Calculated properties

Task: estimate the optB88-vdW//rev-vdW-DF2 result for the reaction Ti(HN(CH3)2)(N(CH3)2)2(NH2)(Cp)* → Ti(N(CH3)2)2(NH2)(Cp)* + HN(CH3)2* on N/Ti-terminated TiN(100) (remark: this method puts whole depositions too far uphill).
Answer: reaction energy relative to isolated adsorbed species, without coadsorbate interactions -1.67 eV

Task: estimate the r²SCAN result for rock-salt AlN co-doped with 12.5 at.% Mg and 4.17 at.% Mo (cation basis) (cell and ions relaxed to zero stress, single Al40Mg6Mo2N48 SQS cell) (remark: not checked against measurements).
Answer: a lattice parameter 4.092 Å

Q: What does HSE06 on r2SCAN+rVV10 geometries give for polar orthorhombic (Pca21) Hf0.5Zr0.5O2 with Gd on 6.25% of the cation sites and compensating vacancies on 1.56% of the O sites (polar-phase (111) in-plane lattice, ε∥ = +2%, this phase in its lowest-energy epitaxial orientation, single quasirandom Hf15Zr15Gd2O63 supercell) (remark: not checked against measurements)?
A: The energy referenced to the polar Pca21 film is 0.0 meV per formula unit.

Q: What does r²SCAN give for LaI2 (space group I4/mmm) (r2SCAN structure) (remark: without dispersion, so weakly bound layers or chains may lie too far apart)?
A: The mean Fermi velocity vF is 4.76 ×10⁵ m/s.

Q: What does B3LYP-D4/C-PCM with no outer waters give for the [Fe(NH2O)(H2O)5]2+ cation in aqueous media (octahedral, sextet, ligand bound by 1 O on N; ligand, in any protonation state: hydroxylamine) (remark: a ligand is largely a radical, so the oxidation state is only formal)?
A: The largest harmonic vibrational wave number ν̃ is 3833 1/cm.

Task: estimate the HISS result for a single Si vacancy in the near-interface region of Si4O5N2 on (001)-oriented Si (site with 4 bonded Si neighbours, 5.0 Å into Si from interface 2) (remark: one site in one model; a nearby site is lower; a lower state of another sort isn't counted; the same calculation in HSE06 missed its lab check).
Answer: spacing of the (q/q−1) and (q+1/q) charge transition levels, U_eff = ε(q/q−1) − ε(q+1/q), at q = +1 0.15 eV

Q: What does HSE06 on r2SCAN geometries give for Si3Ge (space group P-4m2) with 4.17% of the Si atoms replaced by Te (1.5×10²¹ cm⁻³) (ordered alloy, periodic array of neutral dopants, site beside 2 Si and 2 Ge, at the undoped r2SCAN lattice, site symmetry mm2, no spin-orbit coupling) (remark: this method missed its lab check; another form is close in energy, and other methods may prefer it)?
A: The optical mass for the same number of electrons added to the frozen bands of the undoped host is 0.434 m_0 and the bare plasma frequency ωp of the pristine host under rigid-band n-type doping to the same carrier density is 3.10 eV.

Q: What does RPBE//rev-vdW-DF2 give for RuCp2 adsorbed on Ru(0001) precovered with 7.5 NH per nm² (cell cross-section 1.59 nm^2) (remark: the same calculation in rev-vdW-DF2 missed its lab check on clean surfaces; it binds differently on the clean surface)?
A: The adsorption energy relative to that on the clean surface (positive = destabilized) is -0.22 eV.